Crystal  Symmetry  Case  Method  Remark  Result  experiment
ordered AlSb0.5As0.5  P-4m2  electrons as charge carriers  r²SCAN+SOC  -  Seebeck coefficient S at T = 900 K and doping concentration 1e+18 cm⁻³ -480 μV K⁻¹; Seebeck coefficient S at T = 900 K and doping concentration 1e+19 cm⁻³ -300 μV K⁻¹; Seebeck coefficient S at T = 900 K and doping concentration 1e+20 cm⁻³ -162 μV K⁻¹  -
HfBaSi3O9  P-6c2  600 K  r2SCAN  -  κL,a 1.4 W/m·K; lattice contribution to the b-axis thermal conductivity 1.4 W/m·K; κL,c 2.0 W/m·K  -
ordered In0.5Al0.5Sb  P-4m2  holes in the valence band  HSE06+SOC  -  Seebeck coefficient S at T = 600 K and doping concentration 1e+18 cm⁻³ 494 μV K⁻¹; Seebeck coefficient S at T = 600 K and doping concentration 1e+19 cm⁻³ 306 μV K⁻¹; Seebeck coefficient S at T = 600 K and doping concentration 1e+20 cm⁻³ 149 μV K⁻¹  -
ZnGeN2  I-42d  300 K  r2SCAN  -  lattice thermal conductivity 64 W/m·K; kL (no isotope scattering) 70 W/m·K; lattice thermal conductivity κL for 100 nm grains 19 W/m·K; thermal diffusivity due to phonons 25 mm²/s; volumetric specific heat at constant volume 2.59 MJ/(m³ K); heat-capacity-weighted anharmonic linewidth (% of frequency) 0.65  -
yttrium bismuth magnesium oxide (YBiMg2O6)  R3  -  r2SCAN  signs depend on the cell's orientation  second harmonic generation (SHG) coefficient d33 -8.91 pm/V; second harmonic generation (SHG) coefficient d22 7.92 pm/V; second harmonic generation (SHG) coefficient d11 3.71 pm/V; second harmonic generation (SHG) coefficient d31 3.49 pm/V  -
Cu2MgSiSe4  I-42m  electrons  HSE06+SOC  -  Seebeck coefficient S at T = 900 K and doping concentration 1e+18 cm⁻³ -425 μV K⁻¹; Seebeck coefficient S at T = 900 K and doping concentration 1e+19 cm⁻³ -236 μV K⁻¹; Seebeck coefficient S at T = 900 K and doping concentration 1e+20 cm⁻³ -109 μV K⁻¹  -
La2CuRhO6  R-3  -  r2SCAN  -  average phonon frequency 289 cm-1; Debye temperature from the mean phonon frequency 555 K; max. phononic bandgap width 30 cm-1; E_ZPE 53.8 meV atom⁻¹; specific heat cv at 298 K 0.382 J g⁻¹ K⁻¹  -
sodium lead iodide (Na2PbI4)  Cmmm  -  r²SCAN+rVV10  -  ω_max 164 cm-1; highest zone-centre LO frequency 164 cm-1; average phonon frequency 83 cm-1; Debye temperature from the mean phonon frequency 159 K; max. phononic bandgap width 15 cm-1; E_ZPE 15.4 meV atom⁻¹  -
Na2CS3  C2/c  -  r2SCAN  without LO-TO splitting  highest optical phonon frequency at Γ 914 cm-1  -
ordered Ge0.5Si0.5O2  P3_121  -  r2SCAN  signs depend on the cell's orientation  second harmonic generation (SHG) coefficient d11 0.92 pm/V  -
ZnGa2Te2S2  P1  -  r²SCAN+rVV10 and r²SCAN  signs depend on the cell's orientation  d11 1.8 pC/N; d12 -0.4 pC/N; d13 -0.3 pC/N; d14 -1.0 pC/N; d15 1.0 pC/N; d16 -0.4 pC/N  -
Sr2PtO4  I41/acd  -  r2SCAN  -  frequency of the strongest IR mode 633 cm-1; integrated molar absorption coefficient of the strongest IR band 2047 km/mol; total infrared intensity 4573 km/mol; wavenumber of the highest-lying longitudinal polar phonon 707 cm-1  -
BaMn3P4O14  P2_1/c  -  r²SCAN+U  -  calculated smallest direct gap 4.36 eV  -
K2GeAs2  Ibam  -  r²SCAN+rVV10  -  one-dimensional r.m.s. amplitude of vibration of potassium atoms at 0 K 0.068 Å; one-dimensional r.m.s. amplitude of vibration of germanium atoms at 0 K 0.043 Å; one-dimensional r.m.s. amplitude of vibration of arsenic atoms at 0 K 0.049 Å  -
strontium nickel oxide (Sr3Ni2O6)  R-3c  -  r²SCAN+U  without LO-TO splitting  highest optical phonon frequency at Γ 599 cm-1  -
LuVO3  Pnma  -  PBEsol+U  -  electronic dielectric constant 6.15; vibrational part of the static dielectric constant 12.5; real part of the refractive index 2.48; n_max − n_min 0.146; optical reflectivity at photon energies below Eg 0.181; clamped-ion polarisability 8.16 Å³ per formula unit  -
scandium ruthenium silicide (Sc2RuSi2)  C2/m  -  r2SCAN  -  rms displacement of Sc along the a axis at 298 K 0.078 Å; rms displacement of Sc along the b axis at 298 K 0.079 Å; u_rms,∥c(Sc, 298 K) 0.074 Å; rms displacement of Ru along the a axis at 298 K 0.066 Å; rms displacement of Ru along the b axis at 298 K 0.059 Å; u_rms,∥c(Ru, 298 K) 0.064 Å  -
rock-salt TiC  Fm-3m  -  r2SCAN  -  ρ(300 K) 12.0 μΩ·cm  resistivity 59.5 μΩ cm (NaCl type)
barium neodymium oxide (BaNd2O4)  Pnma  -  r2SCAN  -  phonon free energy at 50 K 45 meV atom⁻¹; phonon free energy at 100 K 42 meV atom⁻¹; phonon free energy at 200 K 28 meV atom⁻¹; phonon free energy at 298 K 4 meV atom⁻¹; phonon free energy at 600 K -108 meV atom⁻¹; phonon free energy at 1000 K -316 meV atom⁻¹  -
sodium gallium chromium oxide (NaGaCr2O8)  C2/m  -  r2SCAN  -  E_form -1.93 eV/atom  -
CdY2S4 thiospinel  -  -  r²SCAN+rVV10  -  specific heat cv at 298 K 0.385 J g⁻¹ K⁻¹  -
Ag2CdGeS4  I-42m  holes  HSE06+SOC  -  Seebeck coefficient S at T = 600 K and doping concentration 1e+18 cm⁻³ 703 μV K⁻¹; Seebeck coefficient S at T = 600 K and doping concentration 1e+19 cm⁻³ 506 μV K⁻¹; Seebeck coefficient S at T = 600 K and doping concentration 1e+20 cm⁻³ 313 μV K⁻¹; Seebeck coefficient S at T = 600 K and doping concentration 1e+21 cm⁻³ 147 μV K⁻¹  -
wurtz-stannite SnCdLi2S4  -  300 K  r2SCAN  -  lattice thermal conductivity 5.6 W/m·K; kL (no isotope scattering) 5.7 W/m·K; lattice thermal conductivity κL for 100 nm grains 2.9 W/m·K; thermal diffusivity due to phonons 3.5 mm²/s; volumetric specific heat at constant volume 1.61 MJ/(m³ K); heat-capacity-weighted anharmonic linewidth (% of frequency) 1.3  -
Ba3Ga2O6  I4/mmm  -  r2SCAN  -  wavenumber of the highest-lying longitudinal polar phonon 636 cm-1  -